r2SCAN run on YNi2P2 (I4/mmm) finished: states at the Fermi level = 0.30 per eV per atom
r2SCAN+rVV10 run on TlMo3Te3 (P63/m) finished: interband ε2 (0.5 eV) = 0.04, interband ε2 (0.75 eV) = 0.80, interband ε2 (1 eV) = 1.5, interband ε2 (1.25 eV) = 4.6, interband ε2 (1.5 eV) = 6.3, interband ε2 (2 eV) = 13